Formula; Symmetry; Functional; Result
NdFeGe₂ (neodymium iron germanide); P-1; r2SCAN meta-GGA; ρλ along the worst axis 49.0 ×10⁻¹⁶ Ω m²
V₂Ni₉Sb (vanadium nickel antimonide); P4/mmm; r2SCAN meta-GGA; ρλ along the worst axis 41.3 ×10⁻¹⁶ Ω m²
Ca-Ag-Al compound Ca₃Ag₂Al; P4/mmm; r2SCAN meta-GGA; ρλ along the worst axis 19.4 ×10⁻¹⁶ Ω m²
Mg-Nb-Rh compound Mg₄NbRh₅; P4/mmm; r2SCAN meta-GGA; ρλ along the worst axis 22.6 ×10⁻¹⁶ Ω m²
La-Mg-Cu compound LaMgCu; Pmma; r2SCAN meta-GGA; ρλ along the worst axis 22.0 ×10⁻¹⁶ Ω m²
Li₄AmSb₂ (lithium americium antimonide); R-3m; r2SCAN meta-GGA; "ρλ along the worst axis 164 ×10⁻¹⁶ Ω m²; transport spin polarization 100 %"
BaC8; Fddd; r2SCAN meta-GGA; ρλ along the worst axis 118 ×10⁻¹⁶ Ω m²
Pr₂Co₁₂P₇ (praseodymium cobalt phosphide); P-6; r2SCAN meta-GGA; "ρλ along the worst axis 51.9 ×10⁻¹⁶ Ω m²; transport spin polarization 54 %"
MnCrS₄ (manganese chromium sulfide); C2/m; r2SCAN+rVV10; "ρλ along the worst axis 43.0 ×10⁻¹⁶ Ω m²; transport spin polarization 58 %"
Sr₂Ge₃ (strontium germanide); Cmcm; r2SCAN meta-GGA; ρλ along the worst axis 56.3 ×10⁻¹⁶ Ω m²
LuCoGa5; P4/mmm; r2SCAN meta-GGA; ρλ along the worst axis 26.6 ×10⁻¹⁶ Ω m²
MnNi14Sb; P4/mmm; r2SCAN meta-GGA; "ρλ along the worst axis 11.3 ×10⁻¹⁶ Ω m²; transport spin polarization 58 %"
Y-Ru-Sn compound Y₂RuSn₂; Ibam; r2SCAN meta-GGA; ρλ along the worst axis 39.1 ×10⁻¹⁶ Ω m²
HfTi₂N₃ (hafnium titanium nitride); Immm; r2SCAN meta-GGA; ρλ along the worst axis 9.67 ×10⁻¹⁶ Ω m²
Zn2FeIrO6; P21/c; r2SCAN+U; "ρλ along the worst axis 478 ×10⁻¹⁶ Ω m²; transport spin polarization 100 %"
Zr₄GaSnN₂ (zirconium gallium tin nitride); P-6m2; r2SCAN meta-GGA; ρλ along the worst axis 23.3 ×10⁻¹⁶ Ω m²
Y-Ga-Sn compound Y₂Ga₉Sn; P4/mmm; r2SCAN meta-GGA; ρλ along the worst axis 12.1 ×10⁻¹⁶ Ω m²
ZrMoB₃ (zirconium molybdenum boride); Cmcm; r2SCAN meta-GGA; ρλ along the worst axis 18.9 ×10⁻¹⁶ Ω m²
Ti₃PdPt₂ZnIn₂; Amm2; r2SCAN meta-GGA; ρλ along the worst axis 271 ×10⁻¹⁶ Ω m²
Zr6AgO; P-1; r2SCAN meta-GGA; ρλ along the worst axis 28.6 ×10⁻¹⁶ Ω m²
Cu-Zn-Ga compound Cu₂Zn₃Ga; C2/m; r2SCAN meta-GGA; ρλ along the worst axis 16.2 ×10⁻¹⁶ Ω m²
MgIn; Pmma; r2SCAN meta-GGA; ρλ along the worst axis 10.4 ×10⁻¹⁶ Ω m²
Zr-Rh-Ir compound Zr₄Rh₃Ir; I4/mmm; r2SCAN meta-GGA; ρλ along the worst axis 8.29 ×10⁻¹⁶ Ω m²
Nb₂V₃Ge (niobium vanadium germanide); P6₃/mmc; r2SCAN meta-GGA; ρλ along the worst axis 14.4 ×10⁻¹⁶ Ω m²